DFT results

We ran AM05 on Cd2HgTe4Zn (P-4m2) (remark: doubtful: it includes the strain energy of another functional's geometry) and found that its enthalpy of formation is -0.34 eV atom⁻¹.
We ran LAK on Ga5Hf (Cmmm) (remark: doubtful: it includes the strain energy of another functional's geometry) and found that its enthalpy of formation is -0.08 eV atom⁻¹.
We ran GGA-PBEsol on Ba3O2Se4Sr3 (C2) and found that its enthalpy of formation is -2.11 eV atom⁻¹.
When Ti3TaAl4 (C2) is calculated with DFT-LDA (remark: doubtful: it includes the strain energy of another functional's geometry), the enthalpy of formation is -0.29 eV atom⁻¹.